Calculated properties

harmonic transition-state theory on optB88-vdW//rev-vdW-DF2 run on F–H bond cleavage in adsorbed HF, leaving F* and H*, on CoSi(100) with mixed Co/Si termination (remark: the same calculation in rev-vdW-DF2 missed its lab check on barriers) finished: log10 of the forward rate constant in s⁻¹ (200 °C) = 7.8, log10 of the forward rate constant in s⁻¹ (300 °C) = 8.5, log10 of the forward rate constant in s⁻¹ (400 °C) = 9.0, log10 of the backward rate constant in s⁻¹ (300 °C, per site at unit coverages) = -0.8, log10 of the reaction probability per collision from the gas (300 °C) = -3.4
r2SCAN+rVV10//rev-vdW-DF2 run on dissociation of adsorbed MoOF into adsorbed MoF and O on Mo(321) (remark: the same calculation in rev-vdW-DF2 missed its lab check) finished: activation barrier from the adsorbed reactant = 0.64 eV
HISS run on wurtzite GaN, Rh_Ga, spin-polarized, total moment 0 μB at charge state +2 and 1 μB at charge state +1 (remark: such values missed their lab check) finished: relaxation energy (charge +2, from the geometry of charge +1) = 0.66 eV, Huang Rhys factor (charge +2, from the geometry of charge +1) = 12, effective phonon energy (charge +2, along the +2/+1 configuration coordinate) = 49 meV, relaxation energy (charge +1, from the geometry of charge +2) = 0.72 eV, Huang Rhys factor (charge +1, from the geometry of charge +2) = 13, effective phonon energy (charge +1, along the +2/+1 configuration coordinate) = 49 meV
r2SCAN meta-GGA run on amorphous 2:1:1 indium-gallium-zinc oxide, O atom (bonded to 3 In and 1 Ga; 3.33 Å from the defect) at interstitial H (charge +1; as a hydroxyl; nearest metals Ga at 2.5 Å, In at 2.6 Å, In at 2.6 Å, Zn at 2.8 Å and In at 2.9 Å) (remark: such values missed their lab check; a learned potential made the glass; the sign means little, as η is near 1) finished: quadrupole coupling C_Q of ¹⁷O = 2.13 MHz, field-gradient asymmetry η = 0.97